Q: What does LDA give for Ge2ZrTiO6 [P4/mmm]?
A: The m_h* (harmonic average over directions) is 1.502 mₑ.

Q: What does PBEsol give for Mg2SnSiO6 [R3] (remark: doubtful)?
A: The m_h* (harmonic average over directions) is 2.054 mₑ.

Q: What does LDA give for GeF2 [Pnma] (-0.75% biaxial strain in the (001) plane) (remark: doubtful)?
A: The m_h* (harmonic average over directions) is 6.914 mₑ.

Task: estimate the PBE result for Cd2SSe [R3m] (+1.5% biaxial strain in the (0001) plane).
Answer: m_h* (harmonic average over directions) 0.231 mₑ, strain-induced change in total energy 2.846 meV/atom and avg. in-plane stress (+ = tension) 1.239 GPa

Task: estimate the LAK result for Cs4CaPb3Br12 [Im-3m].
Answer: m_h* (harmonic average over directions) 0.338 mₑ

Q: What does LDA give for InBAl2As4 [Pm] (remark: doubtful)?
A: The m_h* (harmonic average over directions) is 0.160 mₑ.

Task: estimate the PBE result for ZrSi4C5 [R3m] (remark: doubtful).
Answer: m_h* (harmonic average over directions) 0.803 mₑ

Q: What does GFN1-xTB (tight binding) give for PbGeSi4N8 [R3m]?
A: The m_h* (harmonic average over directions) is 2.939 mₑ, the isotropic shear modulus μ (Hill approximation) is 143.9 GPa, the polycrystalline Young's modulus (Hill) is 345.4 GPa, the C11 is 397.0 GPa and the C12 is 92.13 GPa.

Task: estimate the PBE result for ScTaO4 [Pbcn] (remark: doubtful).
Answer: m_h* (harmonic average over directions) 2.033 mₑ

Q: What does r2SCAN+D3(BJ) give for Sn2SSe3 [P-3m1] (+1% biaxial strain in the (0001) plane)?
A: The m_h* (harmonic average over directions) is 0.872 mₑ, the strain-induced change in total energy is 2.097 meV/atom and the avg. in-plane stress (+ = tension) is 1.326 GPa.

Task: estimate the LDA result for rhombohedral Al4C3 (+3% biaxial strain in the (0001) plane, other dimensions held).
Answer: m_h* (harmonic average over directions) 0.770 mₑ, strain-induced change in total energy 26.94 meV/atom and avg. in-plane stress (+ = tension) 12.15 GPa

Task: estimate the PBEsol result for YScAlN3 [Imm2] (at 12 GPa).
Answer: m_h* (harmonic average over directions) 0.423 mₑ

Q: What does PBE give for SbPbPO6 [P312]?
A: The m_h* (harmonic average over directions) is 0.679 mₑ, the isotropic shear modulus μ (Hill approximation) is 50.22 GPa, the polycrystalline Young's modulus (Hill) is 130.4 GPa, the C11 is 241.4 GPa and the C12 is 113.3 GPa.

Q: What does r2SCAN give for MgScGaO4 [R3m] (remark: doubtful)?
A: The m_h* (harmonic average over directions) is 1.452 mₑ.

Task: estimate the PBEsol result for TaSbO5 [Cmmm] (remark: doubtful).
Answer: m_h* (harmonic average over directions) 1.396 mₑ

Task: estimate the PBEsol result for InScO3 [C2/m].
Answer: m_h* (harmonic average over directions) 2.696 mₑ